Simulation summary

## a-SiO2 with a surface OH coverage of 4.1 per nm², reaction [C4H12NSi]* + Mo(C6H6)2 → [C4H12NSi]Mo(C6H6)* + C6H6 at a full inhibitor layer of bis(dimethylamino)dimethylsilane (bound by SiMe2(NMe2)2 + H* → SiC4H12N* + C2H7N; 2.1 per nm²), lateral cell area: 1.45 nm²
HSE06-D3(BJ)//r²SCAN+rVV10 results
remark: not checked against measurements; a structure isn't fully relaxed; one patch of a glass that a learned potential made; the slab has a lower form
ΔE, separated reactants → separated products: 1.91 eV

## decomposition of surface-bound CH2CCH to surface-bound CH2CC and hydrogen adatom on Ir(211)
rev-vdW-DF2 results
remark: not checked against measurements
ΔE of reaction with adsorbates at infinite separation: -0.41 eV